DFT results

| Crystal | Symmetry | Theory | Input longitudinal modulus for the AMSET calculation [GPa] |
|---|---|---|---|
| germanium diselenide (GeSe2) | I-42d | strained cells' stresses (r2SCAN) | 38 |
| Ca3PbSe4 | Pm-3m | strained cells' stresses (r2SCAN+rVV10) | 98 |
| chalcopyrite MgSnP2 | - | strained cells' stresses (r2SCAN) | 103 |
| hexagonal lanthanum oxysulfide | P-3m1 | strained cells' stresses (r2SCAN) | 175 |